formula, symmetry, system, functional, remark, heat of formation [eV atom⁻¹], experiment
SrTlB2O6, R-3, -, MACE-MPA-0 (machine-learned potential), -, -2.15, -
triclinic ordered Na0.5Li1.5ZnGeSe4, No. 1, -, PBEsol, -, -0.74, -
tetragonal aluminum orthoniobate (AlNbO4), No. 119, I-4m2 symmetry prior to optimization, PBEsol, -, -2.82, -
HfMoCN, P31m, -, AM05, doubtful: it includes the strain energy of another functional's geometry, -0.56, -
cubic GaCuZnIr, No. 216, -, r²SCAN, -, -0.13, -
alpha-Bi2SeO5, -, -, r2SCAN+rVV10, -, -1.26, "formation enthalpy = -959.49 kJ/mol (298.15 K, solution reaction calorimetry)"
orthorhombic AgYBaS3, No. 63, -, PBEsol, -, -1.71, -
triclinic ordered CaZn0.75Hg0.25As, No. 1, -, PET-MAD-S 1.6+D3(BJ) (machine-learned potential), -, -0.88, -
monoclinic Na2HOBr, No. 11, -, r2SCAN+D4, -, -1.65, -
triclinic RbAsCl3F, No. 1, -, r²SCAN, -, -1.62, -
cubic ZrLu3O, No. 221, -, LDA, -, -1.24, -
Ga6As5N, P31m, -, HSE06, -, -0.38, -
monoclinic ordered Sc0.5In0.5Zr2N3, No. 12, -, LDA, doubtful: it includes the strain energy of another functional's geometry, -1.79, -
rhombohedral ordered CGe0.5Si3.5, No. 160, -, SevenNet-0 (machine-learned potential), -, 0.25, -
rhombohedral BiAlCdSe, No. 160, -, LDA, -, -0.27, -
rhombohedral Sn3SbO4F3, No. 146, -, PBEsol, -, -1.65, -
rhombohedral AlGa2As2Sb5, No. 160, -, MACE-MPA-0 (machine-learned potential), -, 0.05, -
tetragonal ordered Hf0.25Ti0.75Zn, No. 139, -, r²SCAN, -, -0.20, -
monoclinic Sn3Zn2O8, No. 12, -, PBEsol, -, -1.57, -
tetragonal AlIn2, No. 140, -, SevenNet-l3i5 (machine-learned potential), doubtful: it relaxed to a cell whose proportions differ from the given one's by over 8%, 0.05, -
monoclinic Zn4CuPt, No. 12, -, PET-OMat-S (machine-learned potential), -, -0.26, -
cubic Al2Cd, No. 225, -, HSE06, -, 0.27, -
SrZnHgAl2, Cmcm, -, HSE06, -, -0.32, -
monoclinic Ga2PtRh3, No. 10, -, TM, doubtful: it includes the strain energy of another functional's geometry, -0.53, -
tetragonal GaTlLi2Te4, No. 82, -, LDA, -, -0.49, -
tetragonal KBSiS4, No. 82, -, LDA, doubtful: it includes the strain energy of another functional's geometry, -0.78, -
hexagonal Al2CoSi, No. 194, -, PBEsol, -, -0.34, -
monoclinic AuCaO2, No. 12, -, r2SCAN+D3(BJ)-ATM, -, -1.74, -
Cu2HfP2, P-3m1, -, HSE06, doubtful: it includes the strain energy of another functional's geometry, -0.72, -
monoclinic ordered MgSe0.125S0.125Te0.75, No. 6, -, PBEsol, -, -0.94, -
Ag2Ni5, I4/mmm, -, PBEsol, -, 0.13, -
tetragonal ordered Rh5Zn0.5Cd0.5, No. 139, -, SOGGA, -, -0.02, -